With DFT (r2SCAN), we obtain for a neutral Al monovacancy (VAl) in RhCoZnAl (#216) (supercell of 32 atoms) an average displacement of first-nearest-neighbor atoms away from the defect site of -0.068 Å and a maximum host-atom displacement Δr_max of 0.102 Å.
With DFT (r2SCAN), we obtain for a neutral Cu monovacancy (VCu) in Ba3Pt7Cu2 (#166) (supercell of 36 atoms) an average displacement of first-nearest-neighbor atoms away from the defect site of 0.014 Å and a maximum host-atom displacement Δr_max of 0.167 Å.
Calculations on a neutral Ag monovacancy (VAg) (6-fold site) in CsAg3Br6 (#1) (supercell of 30 atoms) with DFT (r2SCAN) yield an average displacement of first-nearest-neighbor atoms away from the defect site of 0.006 Å and a maximum host-atom displacement Δr_max of 0.636 Å.
With DFT (r2SCAN), we obtain for neutral antisite Sc on the Rh sublattice (ScRh) (next to 6 Ga, 6 Rh and 2 Sc) in ScRh4Ga3 (#47) (supercell of 32 atoms) an average displacement of first-nearest-neighbor atoms away from the defect site of 0.044 Å and a maximum host-atom displacement Δr_max of 0.189 Å.
With DFT (r2SCAN), we obtain for neutral antisite P on the Mg sublattice (PMg) in MgIrP (#62) (supercell of 24 atoms) an average displacement of first-nearest-neighbor atoms away from the defect site of -0.009 Å and a maximum host-atom displacement Δr_max of 0.413 Å.
With DFT (r2SCAN), we obtain for a neutral Bi monovacancy (VBi) in half-Heusler YPdBi (supercell of 24 atoms) an average displacement of first-nearest-neighbor atoms away from the defect site of 0.078 Å and a maximum host-atom displacement Δr_max of 0.078 Å.
Calculations on a neutral Zr monovacancy (VZr) in Sr2ZrAlO6 (#225) (supercell of 40 atoms) with DFT (r2SCAN) yield an average displacement of first-nearest-neighbor atoms away from the defect site of 0.066 Å and a maximum host-atom displacement Δr_max of 0.251 Å.
Calculations on a neutral Ta monovacancy (VTa) in Ta2Nb (#139) (supercell of 27 atoms) with DFT (r2SCAN) yield an average displacement of first-nearest-neighbor atoms away from the defect site of -0.120 Å and a maximum host-atom displacement Δr_max of 0.135 Å.
Calculations on neutral antisite Zr on the Pb sublattice (ZrPb) in Tl2PbZrS4 (#15) (supercell of 32 atoms) with DFT (r2SCAN) yield an average displacement of first-nearest-neighbor atoms away from the defect site of -0.249 Å and a maximum host-atom displacement Δr_max of 0.335 Å.
Calculations on a neutral Ru-on-Ir antisite in Mo5RuIrAl (Pmm2) (32-atom cell) with DFT (r2SCAN) yield an average displacement of first-nearest-neighbor atoms away from the defect site of -0.005 Å and a maximum host-atom displacement Δr_max of 0.010 Å.
Calculations on neutral antisite Pb on the S sublattice (PbS) in ordered PbS0.5Te0.5 (#166) (supercell of 32 atoms) with DFT (r2SCAN) yield an average displacement of first-nearest-neighbor atoms away from the defect site of 0.104 Å and a maximum host-atom displacement Δr_max of 0.134 Å.
With hybrid DFT (HSE06), we obtain for a neutral B monovacancy (VB) in Ba2MgB2S6 (#12) (supercell of 33 atoms) an average displacement of first-nearest-neighbor atoms away from the defect site of -0.355 Å and a maximum host-atom displacement Δr_max of 1.443 Å.
Calculations on neutral antisite W on the Ti sublattice (WTi) in Ti2WCu (#123) (supercell of 32 atoms) with DFT (r2SCAN) yield an average displacement of first-nearest-neighbor atoms away from the defect site of -0.008 Å and a maximum host-atom displacement Δr_max of 0.035 Å.
With DFT (r2SCAN), we obtain for neutral antisite P on the Zn sublattice (PZn) in Zn2PBr (#115) (supercell of 32 atoms) an average displacement of first-nearest-neighbor atoms away from the defect site of -0.048 Å and a maximum host-atom displacement Δr_max of 0.439 Å.
With DFT (r2SCAN), we obtain for a neutral O monovacancy (VO) (2-fold site) in Al2O3 (#8) (supercell of 30 atoms) an average displacement of first-nearest-neighbor atoms away from the defect site of -0.243 Å and a maximum host-atom displacement Δr_max of 0.250 Å.
Calculations on a neutral Sb vacancy in GaAl2PSb2 (Cm) (30-atom cell) with DFT (r2SCAN) yield an average displacement of first-nearest-neighbor atoms away from the defect site of -0.243 Å and a maximum host-atom displacement Δr_max of 0.658 Å.
With DFT (r2SCAN), we obtain for a neutral Ba monovacancy (VBa) (site 1 of 2) in Ba6PtAu2Zn (#146) (supercell of 30 atoms) an average displacement of first-nearest-neighbor atoms away from the defect site of -0.674 Å and a maximum host-atom displacement Δr_max of 2.584 Å.
With DFT (r2SCAN), we obtain for a neutral Zn monovacancy (VZn) (site 4 of 4) in ordered Cd0.125Hg0.375Zn0.5S (#156) (supercell of 48 atoms) an average displacement of first-nearest-neighbor atoms away from the defect site of -0.010 Å and a maximum host-atom displacement Δr_max of 0.277 Å.
Calculations on neutral antisite Ti on the Te sublattice (TiTe) in TiPd9Te2 (#123) (supercell of 24 atoms) with DFT (r2SCAN) yield an average displacement of first-nearest-neighbor atoms away from the defect site of -0.094 Å and a maximum host-atom displacement Δr_max of 0.182 Å.
Calculations on neutral antisite Cd on the Mg sublattice (CdMg) in ordered Mg0.5Cd0.5O (#59) (supercell of 32 atoms) with hybrid DFT (HSE06) yield an average displacement of first-nearest-neighbor atoms away from the defect site of 0.117 Å and a maximum host-atom displacement Δr_max of 0.135 Å.
With DFT (r2SCAN), we obtain for a neutral Ir monovacancy (VIr) (site 1 of 5) in ScHf3Ir12 (#123) (supercell of 32 atoms) an average displacement of first-nearest-neighbor atoms away from the defect site of -0.012 Å and a maximum host-atom displacement Δr_max of 0.034 Å.
With DFT (r2SCAN), we obtain for a neutral Al monovacancy (VAl) (site 3 of 4) in Ga2Al4As3Sb3 (#6) (supercell of 24 atoms) an average displacement of first-nearest-neighbor atoms away from the defect site of -0.267 Å and a maximum host-atom displacement Δr_max of 0.289 Å.
Calculations on a neutral Mo monovacancy (VMo) in Nb2W2MoC5 (#156) (supercell of 40 atoms) with DFT (r2SCAN) yield an average displacement of first-nearest-neighbor atoms away from the defect site of 0.120 Å and a maximum host-atom displacement Δr_max of 0.152 Å.
Calculations on a neutral Cd monovacancy (VCd) (site 1 of 3) in Cd3Hg3SeTe5 (#25) (supercell of 24 atoms) with DFT (PBEsol) yield an average displacement of first-nearest-neighbor atoms away from the defect site of -0.310 Å and a maximum host-atom displacement Δr_max of 0.337 Å.